DFT results

Within r2SCAN+D3(BJ), WSe2 in #186 (remark: doubtful: the k-mesh, or the interpolation on it, may be too coarse) is found to have a lattice thermal conductivity along the c axis at 300 K of 1.359 W/(m K). In experiments on WSe2 (phase not stated), the thermal conductivity is 0.05 W/(m K) (along c, record low value, not typical of bulk crystal).
Within r2SCAN+rVV10, AuPt2Zn in #119 is found to have a density of states within about 0.2 eV of the Fermi level of 0.527 states/eV per atom and a mean Fermi velocity of 4.743 10⁵ m/s.